* WNi6Sn [P4/mmm]: HISS softest optical mode frequency at q = 0 (negative if unstable) 109.4 1/cm
* GdSnN [P4/nmm]: GGA-PBEsol softest optical mode frequency at q = 0 (negative if unstable) 36.77 1/cm